Calculated properties

ThPaSbN₂ (space group #107) by r²SCAN shifted to the HSE06 gap → computed absorption onset relative to the band gap 0.06 eV, absorption threshold for vertical transitions at α = 10 μm⁻¹ 0.91 eV, coefficient of direct absorption for 589 nm light 32 per μm, limiting efficiency of a 0.5-micrometre-thick solar cell based on the direct absorption spectrum 20.0 %
C₁₃H₉BF₂N₂S (space group #9) by r²SCAN+rVV10 shifted to the HSE06 gap → computed absorption onset relative to the band gap 0.00 eV, absorption threshold for vertical transitions at α = 10 μm⁻¹ 2.34 eV, coefficient of direct absorption for 589 nm light 0.00 per μm, limiting efficiency of a 0.5-micrometre-thick solar cell based on the direct absorption spectrum 16.2 %
Mg₃AsN (space group #127) by r²SCAN shifted to the HSE06 gap → computed absorption onset relative to the band gap 0.05 eV, absorption threshold for vertical transitions at α = 10 μm⁻¹ 2.76 eV, coefficient of direct absorption for 589 nm light 0.00 per μm, limiting efficiency of a 0.5-micrometre-thick solar cell based on the direct absorption spectrum 16.3 %
Na₂ScSbS₄ (space group #74) by r²SCAN shifted to the HSE06 gap → computed absorption onset relative to the band gap 0.76 eV, absorption threshold for vertical transitions at α = 10 μm⁻¹ 2.82 eV, coefficient of direct absorption for 589 nm light 0.00 per μm, limiting efficiency of a 0.5-micrometre-thick solar cell based on the direct absorption spectrum 6.4 %